formula & space group & case & theory & remark & result \\
\hline
Ta$_2$NiAl$_3$ & P6$_3$/mmc, hexagonal & - & GGA-PBEsol & - & density of states within about 0.4 eV of the Fermi level 0.447 states/eV per atom; shear modulus (Hill average) 125.6 GPa; Young's modulus (Hill average) 305.7 GPa; elastic constant C11 340.9 GPa; elastic constant C12 81.31 GPa; elastic constant C13 103.5 GPa \\
Si$_5$C$_3$Ge$_2$ & Imm2, orthorhombic & - & optB88-vdW & - & density of states within about 0.4 eV of the Fermi level 0.169 states/eV per atom \\
YHfTiIr$_2$ & F222, orthorhombic & - & WC & - & density of states within about 0.4 eV of the Fermi level 0.852 states/eV per atom \\
TaNbCo6Al4 & I4/mmm & -0.75% biaxial strain in the (001) plane & HSEsol & - & density of states within about 0.4 eV of the Fermi level 0.322 states/eV per atom; energy relative to the unstrained cell 1.883 meV/atom; mean in-plane stress, positive in tension -3.433 GPa \\
Sc$_5$Nb$_2$O$_{12}$ & C2/m, monoclinic & - & HSE & - & density of states within about 0.4 eV of the Fermi level 0.050 states/eV per atom \\
Ag4Al & I4/m & - & r²SCAN & - & density of states within about 0.4 eV of the Fermi level 0.263 states/eV per atom; highest zone-centre vibration of the computed cell 240.9 cm⁻¹ \\
Ni$_3$Sb & I4/mmm, tetragonal & - & GGA-PBEsol & - & density of states within about 0.4 eV of the Fermi level 0.845 states/eV per atom \\
PdAl$_2$ & Fm$\bar{3}$m, cubic & - & DFT-LDA & doubtful & density of states within about 0.4 eV of the Fermi level 0.333 states/eV per atom \\
Ca2Mg4Pd3Pt & Amm2 & - & r²SCAN+SOC & - & density of states within about 0.4 eV of the Fermi level 0.350 states/eV per atom \\
Ti$_6$AlSiC$_4$ & P$\bar{6}$m2, hexagonal & - & r²SCAN+rVV10+SOC & - & density of states within about 0.4 eV of the Fermi level 0.304 states/eV per atom \\
Ti5MoC3N3 & P3m1 & - & r²SCAN+SOC & - & density of states within about 0.4 eV of the Fermi level 0.343 states/eV per atom \\
Ti$_2$Mo$_2$Se$_5$Te$_3$ & P3m1, trigonal & +3% isotropic strain within the (0001) plane & r²SCAN+rVV10 & - & density of states within about 0.4 eV of the Fermi level 0.333 states/eV per atom; energy relative to the unstrained cell 20.34 meV/atom; mean in-plane stress, positive in tension 4.542 GPa \\